crystal, symmetry, theory, electron mass (in the ab plane) [m_e], electron mass (along c) [m_e]
Ba3PbSn2O9, "P-3m1, trigonal", r²SCAN, 0.13, 0.14
Y2Cu2O2TeSe, P4mm, r²SCAN, 0.31, 0.59